Simulation summary

Compound & Space group & Method & Remark & Enthalpy of mixing ΔH_mix from the C2/m end members Ba2ZnO2Cl2 and Ba2ZnO2Br2 [meV per atom] \\
\hline
monoclinic Ba2ZnO2BrCl & Cm & WC & doubtful: it includes the strain energy of another functional's geometry & 3.837 \\